cubic titanium carbide, -0.75% [001] uniaxial strain; AM05; ρ_0λ along c 24.29 10⁻¹⁶ Ω m²; strain-induced change in total energy 0.901 meV per atom; applied uniaxial stress (σ > 0 for tension) -3.909 GPa